Computed values

With r2SCAN, we obtain for TiFe2Pt8 (space group C2/m) a formation energy of -0.5 eV atom⁻¹.
Calculations on monoclinic C14H8AsF8N3S (space group C2/c, No. 15) with r2SCAN+rVV10 yield a formation energy of -0.6 eV atom⁻¹.
Calculations on monoclinic K3CaV2O8 (space group C2/m, No. 12) with r2SCAN yield a formation energy of -2.5 eV atom⁻¹.
Calculations on Rh3Sn4 (space group C2/m) with r2SCAN yield a formation energy of -0.4 eV atom⁻¹.
With r2SCAN, we obtain for orthorhombic EuAg2SiS4 (space group I222, No. 23) a formation energy of -1.0 eV atom⁻¹.
With r2SCAN+rVV10, we obtain for hexagonal BaAgSb (space group P6_3/mmc, No. 194) a formation energy of -0.9 eV atom⁻¹.
With r2SCAN+rVV10, we obtain for Ba2Sr3LaTe6 (space group C2/m) a formation energy of -2.0 eV atom⁻¹.
With r2SCAN, we obtain for Na2CoS2 (space group Ibam) a formation energy of -1.0 eV atom⁻¹.